DFT results

alpha-SnO [P4/nmm, No. 129], interstitial Ru by DD-RSH-CAM -> nearest-neighbour distance dNN of Ru (neighbour: O), charge +2 2.16 Å, nearest-neighbour distance dNN of Ru (neighbour: O), charge +1 2.17 Å, nearest-neighbour distance dNN of Ru (neighbour: O), charge 0 2.27 Å
corundum (Al2O3), Ru dopant on an Al site by DD-RSH-CAM -> nearest-neighbour distance dNN of Ru (neighbour: O), charge +3 1.86 Å, displacement of Ru from the lattice site in charge state +3 0.14 Å, nearest-neighbour distance dNN of Ru (neighbour: O), charge +2 1.88 Å, displacement of Ru from the lattice site in charge state +2 0.06 Å, nearest-neighbour distance dNN of Ru (neighbour: O), charge +1 1.93 Å, displacement of Ru from the lattice site in charge state +1 0.06 Å
hafnon (HfSiO4), Ru dopant on a Hf site by DD-RSH-CAM -> nearest-neighbour distance dNN of Ru (neighbour: O), charge -1 2.18 Å, displacement of Ru from the lattice site in charge state -1 0.00 Å, nearest-neighbour distance dNN of Ru (neighbour: O), charge -2 2.24 Å, displacement of Ru from the lattice site in charge state -2 0.00 Å, nearest-neighbour distance dNN of Ru (neighbour: O), charge -4 2.11 Å, displacement of Ru from the lattice site in charge state -4 0.73 Å
t-HfO2, Ru dopant on a Hf site by r2SCAN (remark: this charge state isn't settled) -> nearest-neighbour distance dNN of Ru (neighbour: O), charge +4 1.79 Å, displacement of Ru from the lattice site in charge state +4 0.46 Å, nearest-neighbour distance dNN of Ru (neighbour: O), charge +3 1.81 Å, displacement of Ru from the lattice site in charge state +3 0.39 Å, nearest-neighbour distance dNN of Ru (neighbour: O), charge +1 1.92 Å, displacement of Ru from the lattice site in charge state +1 0.44 Å
anatase (TiO2), interstitial Ru by HSE06 -> nearest-neighbour distance dNN of Ru (neighbour: O), charge +3 1.95 Å, nearest-neighbour distance dNN of Ru (neighbour: O), charge +2 2.00 Å
monoclinic ZrO2 [P21/c], Ru on Zr's site by r2SCAN -> nearest-neighbour distance dNN of Ru (neighbour: O), charge +4 1.83 Å, displacement of Ru from the lattice site in charge state +4 0.04 Å, nearest-neighbour distance dNN of Ru (neighbour: O), charge -1 2.00 Å, displacement of Ru from the lattice site in charge state -1 0.22 Å, nearest-neighbour distance dNN of Ru (neighbour: O), charge -2 2.03 Å, displacement of Ru from the lattice site in charge state -2 0.34 Å
alpha-TeO2 [P41212, No. 92], Ru dopant on a Te site by HSE06 (remark: this charge state isn't settled) -> nearest-neighbour distance dNN of Ru (neighbour: O), charge +4 1.66 Å, displacement of Ru from the lattice site in charge state +4 0.12 Å, nearest-neighbour distance dNN of Ru (neighbour: O), charge +3 1.69 Å, displacement of Ru from the lattice site in charge state +3 0.37 Å, nearest-neighbour distance dNN of Ru (neighbour: O), charge +1 1.75 Å, displacement of Ru from the lattice site in charge state +1 0.27 Å
B-Nb2O5 [C2/c, No. 15], Ru dopant on a Nb site by DD-RSH-CAM -> nearest-neighbour distance dNN of Ru (neighbour: O), charge -3 1.98 Å, displacement of Ru from the lattice site in charge state -3 0.26 Å
monoclinic WO3 [P21/c, No. 14], Ru dopant on a W site by r2SCAN -> nearest-neighbour distance dNN of Ru (neighbour: O), charge -1 1.80 Å, displacement of Ru from the lattice site in charge state -1 0.12 Å, nearest-neighbour distance dNN of Ru (neighbour: O), charge -2 1.81 Å, displacement of Ru from the lattice site in charge state -2 0.13 Å, nearest-neighbour distance dNN of Ru (neighbour: O), charge -4 1.92 Å, displacement of Ru from the lattice site in charge state -4 0.19 Å
wurtzite BeO [P63mc], Ru on Be's site by HSE06 -> nearest-neighbour distance dNN of Ru (neighbour: O), charge 0 2.00 Å, displacement of Ru from the lattice site in charge state 0 0.28 Å, nearest-neighbour distance dNN of Ru (neighbour: O), charge -1 2.06 Å, displacement of Ru from the lattice site in charge state -1 0.04 Å, nearest-neighbour distance dNN of Ru (neighbour: O), charge -2 1.98 Å, displacement of Ru from the lattice site in charge state -2 0.37 Å
tetragonal PbTiO3 [P4mm], Ru on Ti's site by DD-RSH-CAM -> nearest-neighbour distance dNN of Ru (neighbour: O), charge +1 1.75 Å, displacement of Ru from the lattice site in charge state +1 0.30 Å, nearest-neighbour distance dNN of Ru (neighbour: O), charge 0 1.76 Å, displacement of Ru from the lattice site in charge state 0 0.27 Å, nearest-neighbour distance dNN of Ru (neighbour: O), charge -1 1.93 Å, displacement of Ru from the lattice site in charge state -1 0.30 Å
YAG (Y3Al5O12) [Ia-3d, No. 230], Ru dopant on an Al site, site 16a, first coordination shell 6 × O, average site–O distance 1.92 Å by HSE06 -> nearest-neighbour distance dNN of Ru (neighbour: O), charge -1 2.12 Å, displacement of Ru from the lattice site in charge state -1 0.00 Å
rhombohedral Pb2ZrTiO6 [R3m, No. 160], Ru dopant on a Ti site by r2SCAN -> nearest-neighbour distance dNN of Ru (neighbour: O), charge -2 2.07 Å, displacement of Ru from the lattice site in charge state -2 0.11 Å
ferroelectric LiNbO3 [R3c], interstitial Ru by DD-RSH-CAM (remark: the guest may have taken a host atom's site) -> nearest-neighbour distance dNN of Ru (neighbour: O), charge +4 1.91 Å, nearest-neighbour distance dNN of Ru (neighbour: O), charge +3 1.99 Å, nearest-neighbour distance dNN of Ru (neighbour: O), charge +2 2.06 Å, nearest-neighbour distance dNN of Ru (neighbour: O), charge +1 2.06 Å
sinoite (Si2ON2), interstitial Ru by DD-RSH-CAM -> nearest-neighbour distance dNN of Ru (neighbour: O), charge +3 2.01 Å, nearest-neighbour distance dNN of Ru (neighbour: N), charge +2 2.15 Å, nearest-neighbour distance dNN of Ru (neighbour: N), charge +1 2.18 Å, nearest-neighbour distance dNN of Ru (neighbour: O), charge 0 2.10 Å, nearest-neighbour distance dNN of Ru (neighbour: N), charge -1 2.19 Å, nearest-neighbour distance dNN of Ru (neighbour: N), charge -2 2.13 Å
B-Ta2O5, Ru dopant on a Ta site by r2SCAN -> nearest-neighbour distance dNN of Ru (neighbour: O), charge +3 1.74 Å, displacement of Ru from the lattice site in charge state +3 0.11 Å, nearest-neighbour distance dNN of Ru (neighbour: O), charge +2 1.78 Å, displacement of Ru from the lattice site in charge state +2 0.10 Å, nearest-neighbour distance dNN of Ru (neighbour: O), charge -1 1.84 Å, displacement of Ru from the lattice site in charge state -1 0.13 Å